DFT results

DFT-PBEsol gives Ni₂SiP₃ (P2₁) a volume per atom of 13.4 Å³/atom.
DFT-r2SCAN predicts that Al₃GaZn₂Ti₂ (Cmmm) has a ρ_calc of 5.23 g/cm3, a decomposition energy (negative if stable) of -1 meV atom⁻¹, an atomisation energy per atom of 3.67 eV/atom and a density of states at the Fermi level of 0.28 per eV per atom.
PBEsol, Reuss's bound at 300 K predicts that Al4CO3S (Cmc21) has a B_R (300 K, PBEsol) of 121.7 GPa.
DFT-r2SCAN predicts that Sc₈B₂C₃ (R3̄m) has a ΔE_f of -0.57 eV/atom.
DFT-r2SCAN predicts that GaCa₃N₃ (Cm) has a ρ_calc of 3.63 g/cm3 and an atomisation energy per atom of 4.26 eV/atom.
DFT-r2SCAN gives ThOSe (P4/nmm) a ρ_calc of 9.41 g/cm3, a decomposition energy (negative if stable) of -98 meV atom⁻¹ and an atomisation energy per atom of 6.98 eV/atom. As measured, it has a density of 9.61 g/cm³ (PbFCl type, directly measured density).
DFT-r2SCAN gives Na2BeI4 (P21) a theoretical band gap of 4.25 eV.
r²SCAN+rVV10 predicts that TiBaN₂ (P4/nmm) has a ρ_calc of 5.61 g/cm3, a decomposition energy (negative if stable) of -125 meV atom⁻¹ and an atomisation energy per atom of 5.78 eV/atom.
DFT-r2SCAN predicts that Be₂ScGe₂ (P3̄m1) has a magnetic moment per atom of 0.00 μ_B/atom.
DFT-PBE gives YCdSn2 (P4/mmm) a volume per atom of 25.2 Å³/atom.
DFT-PBEsol predicts that Zn₂PtLa₆ (P6̄2m) has a ΔE_f of -0.36 eV/atom.
DFT-r2SCAN gives RhSr₂Na (R3̄m) a volume per atom of 39.6 Å³/atom.
r²SCAN+D3 gives NH₄F (P6₃mc) a ρ_calc of 1.02 g/cm3 and a decomposition energy (negative if stable) of -25 meV atom⁻¹. Experimentally, it has a density of 1.009 g/cm³ (hexagonal).
r²SCAN+rVV10 predicts that GaBi₄B₁₁S₂₄ (P1) has a magnetic moment per atom of 0.00 μ_B/atom.
DFT-PBE gives Ga₂NiMg₆ (P6̄2m) a ρ_calc of 3.32 g/cm3, a decomposition energy (negative if stable) of 29 meV atom⁻¹, an atomisation energy per atom of 2.26 eV/atom and a density of states at the Fermi level of 0.41 per eV per atom.
DFT-HSE06 gives YRb₃F₆ (I4/mmm) a ΔE_f of -3.35 eV/atom.